{"compound": "8-formula-unit anatase TiO₂ supercell with 4 Ce substituted for Ti", "system": "one quasi-random cell, stress-free, space group P21, the ideal anatase cell's axes a ≤ b, single domain at 0 K and fixed strain", "method": "DFT-PBEsol", "remark": "the same calculation in r2SCAN+rVV10 missed its lab check; the anatase cell is probably only metastable; the anatase cell is partly reconstructed; functionals disagree on how polar it is", "mean static permittivity": 27.5, "static permittivity along a": 27.0, "static permittivity along b": 27.0, "static permittivity along c": 28.6}
{"compound": "amorphous SiO₂ surface with an OH density of 4.1 nm⁻²", "system": "reaction O-[C3H9Si]* + Hf(MeCp)2Me2 → O-Hf(MeCp)2Me* + [C3H9Si]Me (Hf(MeCp)2Me2 = dimethylbis(methylcyclopentadienyl)hafnium) at a full inhibitor layer of (dimethylamino)trimethylsilane (bound by SiMe3(NMe2) + H* → SiC3H9* + C2H7N; 2.8 per nm²), 1.45 nm² cell", "method": "HSE06-D3(BJ)//r2SCAN+rVV10", "remark": "not checked against measurements; one patch of a glass that a learned potential made; the slab has a lower form", "reaction energy (from the separated reactants to the adsorbed products) [eV]": -0.13, "reaction energy (from the separated reactants to the separated products) [eV]": -0.73}